ionizing collision of an electron with a free CoHF2 molecule producing CoF2 + H⁺ + 2e / PBE0-D3(BJ)//ωB97X-D3(BJ) (remark: not checked against measurements) / reaction threshold energy from thermochemistry at 0 K: 14.81 eV
the reaction CNH2* → NH2* + C* on Al-terminated θ-CuAl2(001) / harmonic transition-state theory on rev-vdW-DF2 (remark: this method missed its lab check on barriers) / log10 of the rate constant of the forward reaction in s⁻¹ at 200 °C: 5.6 / log10 of the rate constant of the forward reaction in s⁻¹ at 300 °C: 7.0 / log10 of the rate constant of the forward reaction in s⁻¹ at 400 °C: 8.0 / lg(k_rev/s⁻¹) at 300 °C, site-normalised, unit coverages: -2.5
SiMe4 adsorbed on α-cristobalite SiO2(101) with 4.9 Si-CH3 per nm², coverage 0.61 per nm², intact / ωB97M-V//r2SCAN+rVV10 (remark: not checked against measurements) / adsorption energy E_ads (negative = exothermic): -0.35 eV
gaseous NiCl2(cod), cod: 1,5-cyclooctadiene / ωB97M-V//PBE0-D3(BJ) (remark: a ground state's spin is unsure) / relative singlet energy (triplet reference): 58.1 kJ/mol
P_Ni in NiAl(100) (Al-terminated, site depth 1.4 Å) / BEEF-vdW on rescaled rev-vdW-DF2 geometries (remark: the same calculation in rev-vdW-DF2 missed its lab check on pure metals; the clean slab may be magnetic; metastable, as the impurity lies over 1 eV lower away from the site) / E_sub (P from PH3(g) − 3/2 H2(g), Ni to FM bulk Ni): 1.61 eV
HfF4(100) with one added HfF4 unit, ligand transfer F* + AlCl(CH3)2 → Cl* + AlF(CH3)2, which hands Cl to the added Hf atom (originally bonded to 6 F), 1.52 nm² cell / r2SCAN+rVV10 / new Cl–Hf bond length in the product: 2.31 Å
isolated slab with 8 metal-atom layers built from bulk ferroelectric Pca21 ZrO2 in the (011) orientation, bulk P along [001], HF surface density of 1 per 38 Å² on each of the two faces / r2SCAN+rVV10 (remark: not checked against measurements; it may have no barrier to the lower form; only metastable) / average M–(μ_2-OH) bond length at the P− surface: 2.20 Å / mean Bader charge on OH bonded to 2 cations at the negative polar face: -0.70 e
AlN(10-10), outermost Al atoms each bonded to one NH2, outermost N atoms each bonded to one H, reaction N-AlEt2* + N2H4 → N-AlEt(NHNH2)* + C2H6 (co-reactant's ligand exchange; following N-H* + AlEt3 → N-AlEt2* + C2H6; the grafted Al is bonded to one N and one NH2 of the surface), surface supercell of 0.93 nm² / RPBE//r2SCAN+rVV10 (remark: r2SCAN+rVV10 missed its lab check on barriers) / ΔE‡ (from the adsorbed state): 0.90 eV / transition-state energy relative to the separated reactants: 0.91 eV / reverse barrier from the adsorbed products: 2.16 eV
bare a-InGaZnO4 surface, surface O atom (bonded to Ga, and to Si of the adsorbate; 0.4 Å above the adsorbate-free surface's top heavy atom) beside reacted SiH3(NMe2) (split into C2H8NSi (on O and Zn) and H (on Ga)), adsorption density 0.86 nm⁻² / PBEsol ΔSCF on r2SCAN+rVV10 geometries (remark: its lab check passed, but had no case like this; one small patch, and a learned potential made the glass; other products may be lower) / EB(O 1s) (adsorbate-free surface E_vac = 0, calibrated to one experimental line): 537.22 eV / EB(O 1s) − EB(substrate O 1s): 1.13 eV
wurtzite ZnO (space group P63mc), Ag on Zn's site, net spin 1 μB at charge 0 and 0 μB at charge -1 / DFT-HSE06 (remark: from an extrapolated curve; such barriers missed their lab check, and real ones can be far lower) / ΔEb for hole capture, q = -1 (classical, from potential energy curves along the configuration coordinate): 0.09 eV
hydroxylated monoclinic HfO2(-111), with 2.3 terminal OH and 2.3 bridging OH per nm², C atom (in C5H9O2; bonded to 2 O and C) of reacted tBuCOOH (split into C5H9O2 (on Hf) and H (on O)), coverage 0.76 per nm² / HSE06 ΔSCF on r2SCAN+rVV10 geometries (remark: not checked against measurements; other products may be lower; less sure, as electrons probably drifted into a level that the hole pulls down) / core-level C 1s binding-energy shift (relative to C bonded to 2 O and C in gaseous tBuCOOH): -0.98 eV
perovskite cell of 8 SrTiO3 units with co-substitution of 1 Ti by Y and 1 O by F, most favorable arrangement found, cell and ions relaxed, space group P1, pseudo-cubic axes with a ≤ b ≤ c, monodomain fixed-strain response at 0 K / DFT (LDA) (remark: the same calculation in r2SCAN+rVV10 missed its lab check; the cell is polar, so this may be a frozen ferroelectric's response; omits the quantum motion that keeps real SrTiO3 non-polar) / minimum principal static relative permittivity: 48.8 / intermediate principal component of the diagonalized static dielectric tensor: 62.5 / maximum principal static relative permittivity: 77.0
GaN (wurtzite), La content 8.33% of cation sites, +1% biaxially strained (0001) film, disorder represented by a single Ga44La4N48 SQS, concerted polarization flip through the flat-layered hexagonal structure / r2SCAN+rVV10 (remark: this method missed its lab check; real films switch at far lower fields) / Ec,int from the path's maximum slope, forward direction: 38.8 MV/cm / theoretical intrinsic coercivity from the steepest slope of the polarization-reversal path, backward: 38.2 MV/cm
MoSi2 (space group I4/mmm), substitutional nickel on the silicon site (Ni_Si), chemical potentials bounded by the elemental phases or spontaneous vacancy formation, competing compounds not considered / PBEsol on r2SCAN geometries (remark: not checked against measurements; may not be converged with the cell's size) / Ni impurity formation energy in the Mo-rich limit, referenced to bulk Ni: 0.75 eV / Ni impurity formation energy in the Si-rich limit, referenced to bulk Ni: 1.65 eV
AbA-BcB-AbA-BcB-stacked 4-layer WSe2, stacking sequence read from the bottom up, capital letters denote anions / HSE06 on r2SCAN+rVV10 geometries (remark: not checked against measurements) / valence band maximum at the Γ point with respect to the top-surface vacuum level: -5.284 eV / fraction of the VBM state localized on layer 1 from the bottom: 10 % / fraction of the VBM state localized on layer 2 from the bottom: 43 % / fraction of the VBM state localized on layer 3 from the bottom: 37 % / fraction of the VBM state localized on layer 4 from the bottom: 10 % / EC − E_vac,top at 0.53 of the Γ→K path: -3.591 eV
reaction Ru(C6H6)(chd)(g) + 1/2 Si2H6(g) → RuSi(s) + 2 C6H6(g) + 5/2 H2(g), chd: 1,3-cyclohexadiene / ωB97M(2) with measured sublimation enthalpies and rev-vdW-DF2's formation energy of the solid (remark: the same calculation in ωB97M-V missed its lab check) / heat of reaction at 298 K (ΔH): -1.96 eV